DFT results

tetragonal RuRe3Ti5 in I4mm, no. 107, (001) face by r2SCAN meta-GGA (remark: on the second side of (001), next to Ti) => DFT-r2SCAN reaction barrier for CH4 dissociation starting from the free molecule and clean surface 0.58 eV, ETS for CH4 dissociation in r2SCAN 0.58 eV
cubic Ni2B in Fm-3m, no. 225, (111) face by r2SCAN meta-GGA (remark: on (111), next to Ni) => DFT-r2SCAN reaction barrier for CH4 dissociation starting from the free molecule and clean surface 1.38 eV, r2SCAN E_act for CH4_ads dissociation 1.47 eV, ETS for CH4 dissociation in r2SCAN 1.38 eV
monoclinic Al4LaC3N in C2/m, no. 12, (201) face by r2SCAN meta-GGA (remark: on (201), C next to La, H to C and La) => DFT-r2SCAN reaction barrier for CH4 dissociation starting from the free molecule and clean surface 0.58 eV, r2SCAN E_act for CH4_ads dissociation 0.76 eV, ETS for CH4 dissociation in r2SCAN 0.58 eV
tetragonal In15RuSb16 in I-4m2, no. 119, (114) face by r2SCAN meta-GGA (remark: on the RuIn7Sb8 side of (114), next to Ru) => DFT-r2SCAN reaction barrier for CH4 dissociation starting from the free molecule and clean surface 0.59 eV, r2SCAN E_act for CH4_ads dissociation 0.77 eV, ETS for CH4 dissociation in r2SCAN 0.59 eV, dissociative chemisorption energy of CH4 with fragments on neighbouring sites at the r²SCAN level 0.14 eV
monoclinic IrReSi2 in P2_1, no. 4, (100) face by r2SCAN meta-GGA (remark: on (100), next to Ir) => DFT-r2SCAN reaction barrier for CH4 dissociation starting from the free molecule and clean surface 0.50 eV, r2SCAN E_act for CH4_ads dissociation 0.61 eV, ETS for CH4 dissociation in r2SCAN 0.50 eV, dissociative chemisorption energy of CH4 with fragments on neighbouring sites at the r²SCAN level 0.12 eV
orthorhombic Ba5P3 in Pnma, no. 62, (001) face by r2SCAN meta-GGA (remark: on (001), C next to Ba, H to Ba and P) => DFT-r2SCAN reaction barrier for CH4 dissociation starting from the free molecule and clean surface 0.89 eV, r2SCAN E_act for CH4_ads dissociation 1.02 eV, ETS for CH4 dissociation in r2SCAN 0.89 eV
monoclinic Bi25RhMg24Li2Na26 in P2, no. 3, (010) face by r2SCAN meta-GGA (remark: on the first side of (010), next to Rh) => DFT-r2SCAN reaction barrier for CH4 dissociation starting from the free molecule and clean surface 0.30 eV, r2SCAN E_act for CH4_ads dissociation 0.40 eV, ETS for CH4 dissociation in r2SCAN 0.30 eV, dissociative chemisorption energy of CH4 with fragments on neighbouring sites at the r²SCAN level -0.99 eV
trigonal ZnBaO2 in P3_121, no. 152, (01-12) face by r2SCAN meta-GGA (remark: on (01−12), C next to Ba, H to Ba and O) => DFT-r2SCAN reaction barrier for CH4 dissociation starting from the free molecule and clean surface 0.78 eV, r2SCAN E_act for CH4_ads dissociation 0.95 eV, ETS for CH4 dissociation in r2SCAN 0.78 eV
orthorhombic Sc2CdO4 in Cmcm, no. 63, (130) face by r2SCAN meta-GGA (remark: on (130), C next to Cd, H to Cd and O) => DFT-r2SCAN reaction barrier for CH4 dissociation starting from the free molecule and clean surface 0.76 eV, r2SCAN E_act for CH4_ads dissociation 0.92 eV, ETS for CH4 dissociation in r2SCAN 0.76 eV
tetragonal GaHf2As3 in P-4m2, no. 115, (001) face by r2SCAN meta-GGA (remark: on (001), C next to Hf, H to As and Hf) => DFT-r2SCAN reaction barrier for CH4 dissociation starting from the free molecule and clean surface 2.1 eV, ETS for CH4 dissociation in r2SCAN 2.10 eV
tetragonal ordered ZrIn0.25Ga2.75 in I4/mmm, no. 139, (111) face by r2SCAN meta-GGA (remark: on (111), C next to Zr, H to Ga and Zr) => DFT-r2SCAN reaction barrier for CH4 dissociation starting from the free molecule and clean surface 1.25 eV, r2SCAN E_act for CH4_ads dissociation 1.39 eV, ETS for CH4 dissociation in r2SCAN 1.25 eV, dissociative chemisorption energy of CH4 with fragments on neighbouring sites at the r²SCAN level 1.05 eV
Zr2Nb3AlGeSi2 in Pnma, (101) surface by r2SCAN meta-GGA (remark: on (101), next to Nb and Zr) => DFT-r2SCAN reaction barrier for CH4 dissociation starting from the free molecule and clean surface 0.09 eV, r2SCAN E_act for CH4_ads dissociation 0.41 eV, ETS for CH4 dissociation in r2SCAN 0.09 eV
Ti5Si3B in P63/mcm, (10-10) surface by r2SCAN meta-GGA (remark: on (10−10), next to Ti) => DFT-r2SCAN reaction barrier for CH4 dissociation starting from the free molecule and clean surface 0.38 eV, r2SCAN E_act for CH4_ads dissociation 0.44 eV, ETS for CH4 dissociation in r2SCAN 0.38 eV, dissociative chemisorption energy of CH4 with fragments on neighbouring sites at the r²SCAN level -0.08 eV
Sr10GaGe5 in I422, (112) surface by r2SCAN meta-GGA (remark: on (112), C next to Sr, H to Ge and Sr) => DFT-r2SCAN reaction barrier for CH4 dissociation starting from the free molecule and clean surface 0.83 eV, r2SCAN E_act for CH4_ads dissociation 0.98 eV, ETS for CH4 dissociation in r2SCAN 0.83 eV, dissociative chemisorption energy of CH4 with fragments on neighbouring sites at the r²SCAN level 0.04 eV
hexagonal TiAlLa3S7 in P6_3, no. 173, (10-10) face by r2SCAN meta-GGA (remark: on (10−10), C next to La, H to S) => DFT-r2SCAN reaction barrier for CH4 dissociation starting from the free molecule and clean surface 1.12 eV, r2SCAN E_act for CH4_ads dissociation 1.39 eV, ETS for CH4 dissociation in r2SCAN 1.12 eV, dissociative chemisorption energy of CH4 with fragments on neighbouring sites at the r²SCAN level 1.02 eV
hexagonal AlNiGd3O7 in P6_3, no. 173, (11-20) face by r2SCAN meta-GGA (remark: on (11−20), C next to Gd, H to O) => DFT-r2SCAN reaction barrier for CH4 dissociation starting from the free molecule and clean surface 0.75 eV, r2SCAN E_act for CH4_ads dissociation 1.07 eV, ETS for CH4 dissociation in r2SCAN 0.75 eV, dissociative chemisorption energy of CH4 with fragments on neighbouring sites at the r²SCAN level 0.54 eV